{"compound": "gas-phase dissociative electron attachment e⁻ + APTES → CH3CH2OSi(O)(OCH2CH3)CH2CH2CH2NH2⁻ + C2H5", "system": "parent molecule: (3-aminopropyl)triethoxysilane", "method": "r²SCAN-D4//ωB97X-D3(BJ)", "remark": "not checked against measurements", "thermochemical reaction threshold ΔE(0 K) [eV]": 0.17}